Calculated properties

When Ca2Bi2Te5 (P-3m1) is calculated with HSE, the theoretical least direct gap is 1.31 eV.
We ran HSE on rhombohedral AlTe (R3m, no. 160) and found that its theoretical least direct gap is 2.42 eV and its theoretical band gap with spin-orbit coupling is 1.37 eV.
We ran HSE on rhombohedral Ba₃Tb₄O₉ (R32, no. 155) (remark: 4f levels left out) and found that its theoretical least direct gap is 4.69 eV.
When monoclinic Cs₂NaNi₂PtRhTe₆ (C2/m, no. 12) is calculated with r²SCAN+rVV10, the density is 6.44 g/cm³ and the cohesive energy is 3.67 eV/atom.
When monoclinic Pr₂TaNbO₈ (C2, no. 5) is calculated with first-order quasi-harmonic phonons in HSE06 (with r²SCAN's k-mesh correction), the share of the positive part of the expansion at 300 K that modes with a negative Grüneisen parameter cancel, by HSE06 is 1 %.
When monoclinic NaCa₂Y₂AsS₄ (C2/m, no. 12) (carriers: holes) is calculated with HSE, the hole mass in HSE06, in the lightest direction is 0.26 mₑ, the hole mass in HSE06, in the heaviest direction is 2.30 mₑ, the assured density-of-states mass of the holes in HSE06 is 0.85 mₑ, the complexity factor of the holes in HSE06 is 1.7, the assured complexity factor of the holes in HSE06 is 1.7 and the least vertical distance from the holes' band to the next, near its edge, in HSE06 is 0.79 eV.
When rhombohedral RbY₄BiTe₄ (R3m, no. 160) (spin-orbit: if heavy) is calculated with the bands' velocities (r²SCAN, with PBEsol's spin-orbit correction), the plasma energy in r2SCAN, with any correction for spin-orbit coupling is 2.91 eV.
When beta-GaS (P6₃/mmc, no. 194) is calculated with r²SCAN+rVV10, the shear modulus is 22 GPa and the Young's modulus is 55 GPa.
We ran r²SCAN on tetragonal CdIn (I4₁md, no. 109) and found that its volume is 24.7 Å³/atom.
We ran Boltzmann equation in PET-MAD, on a structure that the potential relaxed and DFT didn't on rhombohedral ScHfPtCuSn₂ (R3m, no. 160) (temperature: 300) and found that its share of the lattice thermal conductivity that is tunnelling between modes at 300 K by the Boltzmann equation in a learned potential is 1.47 %, its share of the heat-carrying phonons' scattering that is by four-phonon collisions at 300 K by the Boltzmann equation in a learned potential is 3.9 %, its free path beyond which half of the heat is carried at 300 K by the Boltzmann equation in a learned potential is 52.3 nm, its lattice thermal conductivity along a at 300 K by the Boltzmann equation in a learned potential is 7.50 W/(m K), its lattice thermal conductivity along b at 300 K by the Boltzmann equation in a learned potential is 7.50 W/(m K) and its lattice thermal conductivity along c at 300 K by the Boltzmann equation in a learned potential is 4.18 W/(m K).
When monoclinic Se₂S (C2, no. 5) (temperature: 600, bands: hse06, carriers: electrons, doping: 19) is calculated with AMSET without the carriers' screening of phonons (r²SCAN's bands fitted to HSE06's, with spin-orbit coupling), the mobility of electrons at 600 K by AMSET is 26 cm²/(V s), the mobility of electrons at 600 K by AMSET along the second-best axis is 20 cm²/(V s), the share of polar phonons in the pure crystal's scattering of electrons at 600 K is 35 %, the rate at which polar phonons scatter electrons in the pure crystal at 600 K is 37.0 per ps, the mobility with 10¹⁹ electrons per cm³ at 600 K by AMSET is 20 cm²/(V s) and the conductivity with 10¹⁹ electrons per cm³ at 600 K by AMSET is 33 S/cm.
When trigonal GaAl₄As₅ (P3m1, no. 156) is calculated with HSE, the theoretical band gap is 2.14 eV.
We ran HSE on tetragonal LiAlSiS₄ (P-42c, no. 112) and found that its theoretical band gap is 4.06 eV.
We ran r²SCAN on cubic Os₇Ga₁₂Al₁₂ (Pm-3, no. 200) and found that its net magnetic moment is 0.00 μB/atom.
We ran HSE on PdGe2O6 (Pnnm) and found that its formation energy is -1.19 eV/atom.
We ran r²SCAN on the (0001) facet of rhombohedral Mg₂AlB₄O (R-3m, no. 166) and found that its surface energy is 2.02 J/m2.